At the r²SCAN+rVV10 level, BaZnS2 (space group Pnma) shows an rms atomic displacement of barium per Cartesian direction at 0 K of 0.041 angstrom, an rms atomic displacement of zinc per Cartesian direction at 0 K of 0.047 angstrom and an rms atomic displacement of sulfur per Cartesian direction at 0 K of 0.057 angstrom.

According to r²SCAN+U, brownmillerite-type Ca2Cr2O5 (600 K) has a lattice contribution to the thermal conductivity of 2.2 W/(m·K), an isotopically pure lattice thermal conductivity of 2.2 W/(m·K), a polycrystalline lattice thermal conductivity (100 nm grain size) of 2.1 W/(m·K), a thermal diffusivity of the lattice of 0.71 mm²/s, an isochoric heat capacity per unit volume of 3.16 MJ/(m³ K) and a heat-capacity-weighted mean anharmonic linewidth relative to frequency (%) of 7.3.